DFT results

We ran PBEsol on rescaled r2SCAN geometries on O trapped at a vacancy of Nb in hexagonal niobium diboride (NbB2) in P6/mmm (O coordinated by 2 B) (remark: not checked against measurements; the real crystal is probably full of vacancies, unlike this ideal one) and found that its binding energy of interstitial O to the vacancy (positive if they attract, without zero-point energy) is 1.51 eV and its binding energy of interstitial O to the vacancy (positive if they attract, with zero-point energy from r2SCAN) is 1.52 eV.

We ran r2SCAN+rVV10 on rescaled r2SCAN geometries on O trapped at a vacancy of Al in hexagonal vanadium aluminium carbide (V2AlC) in P6_3/mmc (oxygen with 2 Al and 2 V in its coordination shell) (remark: not checked against measurements) and found that its binding energy of interstitial O to the vacancy (positive if they attract, without zero-point energy) is 0.40 eV and its binding energy of interstitial O to the vacancy (positive if they attract, with zero-point energy from r2SCAN) is 0.41 eV.